Simulation summary

crystal & space group & method & result \\
\hline
SrGaSn & P-6m2 & r2SCAN & mean Sr Bader volume 21.4 Å³; mean Ga Bader volume 28.2 Å³; mean Sn Bader volume 36.3 Å³ \\
Sc5IrAu2 & Pbam & r2SCAN & mean Sc Bader volume 11.9 Å³; mean Ir Bader volume 36.0 Å³; mean Au Bader volume 33.1 Å³ \\
MgRh6Si4 & P-6m2 & r2SCAN & mean Mg Bader volume 6.2 Å³; mean Rh Bader volume 17.5 Å³; mean Si Bader volume 10.8 Å³ \\
C15H9NO3 & P-1 & r2SCAN+rVV10 & mean C Bader volume 9.2 Å³; mean H Bader volume 6.2 Å³; mean O Bader volume 17.3 Å³; mean N Bader volume 11.2 Å³ \\
NaC2N3 & P2_1/c & r2SCAN & mean Na Bader volume 9.2 Å³; mean C Bader volume 5.7 Å³; mean N Bader volume 17.7 Å³ \\
Ag5Zn & R-3c & r2SCAN & mean Ag Bader volume 17.3 Å³; mean Zn Bader volume 14.0 Å³ \\
RhPt2Al3 & P4/mmm & r2SCAN & mean Rh Bader volume 21.9 Å³; mean Pt Bader volume 23.5 Å³; mean Al Bader volume 5.1 Å³ \\
dichromium pentoxide & P2_12_12_1 & r2SCAN+U & mean Cr Bader volume 7.0 Å³; mean O Bader volume 14.8 Å³ \\
Li2ScSbSe4 & P2/m & r2SCAN & mean Li Bader volume 4.1 Å³; mean Sc Bader volume 11.0 Å³; mean Sb Bader volume 20.7 Å³; mean Se Bader volume 34.1 Å³ \\
AgIn(BF4)2 & P-3 & r2SCAN & mean Ag Bader volume 21.0 Å³; mean In Bader volume 28.4 Å³; mean B Bader volume 1.0 Å³; mean F Bader volume 15.6 Å³ \\
La3PdAl3Ge2 & P-62m & r2SCAN & mean La Bader volume 22.7 Å³; mean Pd Bader volume 27.9 Å³; mean Al Bader volume 17.2 Å³; mean Ge Bader volume 28.9 Å³ \\
CuSc6S4 & Cmcm & r2SCAN & mean Cu Bader volume 32.1 Å³; mean Sc Bader volume 12.4 Å³; mean S Bader volume 24.4 Å³ \\
Pt2Te2Se & R-3m & r2SCAN+rVV10 & mean Pt Bader volume 19.7 Å³; mean Te Bader volume 25.8 Å³; mean Se Bader volume 23.0 Å³ \\
Y2NiZn7 & P-4m2 & r2SCAN & mean Y Bader volume 16.4 Å³; mean Ni Bader volume 16.9 Å³; mean Zn Bader volume 17.5 Å³ \\
Y2MgPd3Ge4 & P-4m2 & r2SCAN & mean Y Bader volume 16.2 Å³; mean Mg Bader volume 5.7 Å³; mean Pd Bader volume 22.0 Å³; mean Ge Bader volume 20.7 Å³ \\
Ti3Cu2Zn3 & Immm & r2SCAN & mean Ti Bader volume 11.7 Å³; mean Cu Bader volume 14.5 Å³; mean Zn Bader volume 16.7 Å³ \\
Sc2MnAlC & P4/mmm & r2SCAN & mean Sc Bader volume 11.2 Å³; mean Mn Bader volume 15.7 Å³; mean Al Bader volume 27.9 Å³; mean C Bader volume 14.4 Å³ \\
Y3Fe2Ge3 & Cmcm & r2SCAN & mean Y Bader volume 16.6 Å³; mean Fe Bader volume 16.7 Å³; mean Ge Bader volume 25.2 Å³ \\
Fe6Co & R-3 & r2SCAN & mean Fe Bader volume 11.5 Å³; mean Co Bader volume 11.9 Å³ \\
zinc metagermanate ilmenite & - & r2SCAN & mean Zn Bader volume 9.0 Å³; mean Ge Bader volume 6.1 Å³; mean O Bader volume 11.4 Å³ \\
CaZn3Ge2 & C2/m & r2SCAN & mean Ca Bader volume 14.6 Å³; mean Zn Bader volume 15.6 Å³; mean Ge Bader volume 25.2 Å³ \\
MgIn2GaSn2 & Ibam & r2SCAN & mean Mg Bader volume 7.4 Å³; mean In Bader volume 28.4 Å³; mean Ga Bader volume 20.6 Å³; mean Sn Bader volume 33.6 Å³ \\
VFe5Ni6 & C2/m & r2SCAN & mean V Bader volume 9.5 Å³; mean Fe Bader volume 10.8 Å³; mean Ni Bader volume 11.9 Å³ \\
Ca2Ni2Ge & Fdd2 & r2SCAN & mean Ca Bader volume 14.3 Å³; mean Ni Bader volume 20.8 Å³; mean Ge Bader volume 25.0 Å³ \\
CsCuPuS3 & Cmcm & r2SCAN+rVV10 & mean Cs Bader volume 35.9 Å³; mean Cu Bader volume 13.3 Å³; mean Pu Bader volume 18.5 Å³; mean S Bader volume 29.1 Å³ \\
C12H16FeN6O2S2 & P-1 & r2SCAN+rVV10 & mean Fe Bader volume 7.8 Å³; mean C Bader volume 9.6 Å³; mean O Bader volume 15.6 Å³; mean N Bader volume 14.3 Å³; mean H Bader volume 5.1 Å³; mean S Bader volume 30.2 Å³ \\
Ca2RhGa3 & R-3m & r2SCAN & mean Ca Bader volume 13.6 Å³; mean Rh Bader volume 23.9 Å³; mean Ga Bader volume 20.8 Å³ \\
Li2TeS3 & P2_1/c & r2SCAN & mean Li Bader volume 4.0 Å³; mean Te Bader volume 21.6 Å³; mean S Bader volume 31.4 Å³ \\
C17H13AgClN3O4S & P-1 & r2SCAN+rVV10 & mean Cl Bader volume 27.6 Å³ \\
Ti2CP & P6_3/mmc & r2SCAN & mean Ti Bader volume 8.7 Å³; mean C Bader volume 13.7 Å³; mean P Bader volume 19.4 Å³ \\
PtTeBr2 & P-1 & r2SCAN+rVV10 & mean Pt Bader volume 21.2 Å³; mean Te Bader volume 23.9 Å³; mean Br Bader volume 31.1 Å³ \\
BaAg2SiTe2Se2 & C2 & r2SCAN+rVV10 & mean Ag Bader volume 23.0 Å³; mean Ba Bader volume 28.0 Å³; mean Si Bader volume 11.6 Å³; mean Te Bader volume 38.6 Å³; mean Se Bader volume 33.3 Å³ \\